DFT results

| formula | system | method | remark | molecular adsorption energy (negative if bound) [eV] |
|---|---|---|---|---|
| OH-terminated amorphous SiO₂ (4.1 OH nm⁻²) | diethyl sulfide adsorbed, surface cell area 1.45 nm² | HSE06-D3(BJ)//r2SCAN+rVV10 | not checked against measurements; one patch of a glass that a learned potential made; the slab has a lower form | -1.10 |
| clean Cu(111) | tetrakis(dimethylamido)zirconium adsorbed on a full inhibitor layer of butanethiol (bound by BuSH → C4H9S* + ½ H2; 6.1 per nm²), surface cell area 1.48 nm² | rev-vdW-DF2//r2SCAN+rVV10 | not checked against measurements | -0.43 |
| Si0.5Ge0.5(100)-(2×1), with one Cl on each dimer atom | AsH3 adsorbed, 1.22 nm² cell | rev-vdW-DF2//r2SCAN+rVV10 | not checked against measurements; one random arrangement of the alloy | -0.14 |
| (110)-oriented silicon terminated with one hydrogen per topmost surface atom | methylsilane adsorbed, surface cell area 1.25 nm² | ωB97M-V//r2SCAN+rVV10 | not checked against measurements | -0.25 |